* Ni$_{3}$Al$_{2}$Si$_{4}$ (space group P$\bar{3}$m1, #164): r²SCAN hyperbolic bandwidth 0.00 eV, C* 15, CIELAB L* 65, a* (CIE 1976 L*a*b*) -1, b* component in CIE L*a*b* color space -15, minimum plasma frequency over polarization directions 5.54 eV
* NaTlBi$_{2}$ (space group Fm$\bar{3}$m, #225): r2SCAN+rVV10 hyperbolic bandwidth 0.00 eV, C* 24, CIELAB L* 88, a* (CIE 1976 L*a*b*) -5, b* component in CIE L*a*b* color space 24, minimum plasma frequency over polarization directions 6.03 eV
* YGaAl (space group P$\bar{6}$m2, #187): r²SCAN hyperbolic bandwidth 0.00 eV, C* 4, CIELAB L* 73, a* (CIE 1976 L*a*b*) -3, b* component in CIE L*a*b* color space 2, minimum plasma frequency over polarization directions 4.17 eV
* Sc$_{3}$Mg$_{5}$Cu$_{5}$Sn$_{8}$ (space group R3m, #160): r²SCAN hyperbolic bandwidth 0.00 eV, C* 3, CIELAB L* 75, a* (CIE 1976 L*a*b*) -3, b* component in CIE L*a*b* color space -2, minimum plasma frequency over polarization directions 2.83 eV
* Y$_{4}$Ni$_{2}$Zn$_{3}$ (space group P2/m, #10): r²SCAN hyperbolic bandwidth 0.00 eV, C* 3, CIELAB L* 78, a* (CIE 1976 L*a*b*) 1, b* component in CIE L*a*b* color space 3, minimum plasma frequency over polarization directions 2.82 eV
* Li$_{2}$InBi (space group Fm$\bar{3}$m, #225): r2SCAN+rVV10 hyperbolic bandwidth 0.00 eV, C* 2, CIELAB L* 92, a* (CIE 1976 L*a*b*) -1, b* component in CIE L*a*b* color space 2, minimum plasma frequency over polarization directions 1.70 eV
* Mg$_{5}$InGa (space group C2/m, #12): r²SCAN hyperbolic bandwidth 0.00 eV, C* 2, CIELAB L* 90, a* (CIE 1976 L*a*b*) 1, b* component in CIE L*a*b* color space -2, minimum plasma frequency over polarization directions 4.85 eV
* LuRu$_{2}$Si$_{2}$ (space group I4/mmm, #139): r²SCAN hyperbolic bandwidth 0.00 eV, C* 7, CIELAB L* 74, a* (CIE 1976 L*a*b*) -2, b* component in CIE L*a*b* color space 6, minimum plasma frequency over polarization directions 4.31 eV
* LiPtSb (space group F$\bar{4}$3m, #216): r2SCAN+rVV10 hyperbolic bandwidth 0.00 eV, C* 29, CIELAB L* 90, a* (CIE 1976 L*a*b*) -2, b* component in CIE L*a*b* color space 29, minimum plasma frequency over polarization directions 7.25 eV
* ScGa (space group Pm-3m): r²SCAN hyperbolic bandwidth 0.00 eV, C* 1, CIELAB L* 81, a* (CIE 1976 L*a*b*) 1, b* component in CIE L*a*b* color space 1, minimum plasma frequency over polarization directions 3.81 eV
* Pd$_{2}$AlGe (space group Fm$\bar{3}$m, #225): r²SCAN hyperbolic bandwidth 0.00 eV, C* 7, CIELAB L* 83, a* (CIE 1976 L*a*b*) -1, b* component in CIE L*a*b* color space 7, minimum plasma frequency over polarization directions 6.33 eV
* Cu$_{7}$Al (space group Fm$\bar{3}$m, #225): r²SCAN hyperbolic bandwidth 0.00 eV, C* 11, CIELAB L* 85, a* (CIE 1976 L*a*b*) 2, b* component in CIE L*a*b* color space 11, minimum plasma frequency over polarization directions 7.91 eV
* MgPdSn (space group P-62m): r²SCAN hyperbolic bandwidth 0.00 eV, C* 2, CIELAB L* 81, a* (CIE 1976 L*a*b*) -1, b* component in CIE L*a*b* color space 1, minimum plasma frequency over polarization directions 4.69 eV
* ZrSb$_{3}$ (space group Im$\bar{3}$m, #229): r2SCAN+rVV10 hyperbolic bandwidth 0.00 eV, C* 11, CIELAB L* 83, a* (CIE 1976 L*a*b*) -3, b* component in CIE L*a*b* color space 10, minimum plasma frequency over polarization directions 6.47 eV
* LiSc$_{2}$Cu$_{3}$P$_{4}$ (space group P3m1, #156): r2SCAN+rVV10 hyperbolic bandwidth 0.00 eV, C* 2, CIELAB L* 63, a* (CIE 1976 L*a*b*) -1, b* component in CIE L*a*b* color space 2, minimum plasma frequency over polarization directions 3.15 eV
* 1T-TiTe$_{2}$: r2SCAN+rVV10 hyperbolic bandwidth 0.00 eV, C* 3, CIELAB L* 66, a* (CIE 1976 L*a*b*) -1, b* component in CIE L*a*b* color space -3, minimum plasma frequency over polarization directions 1.92 eV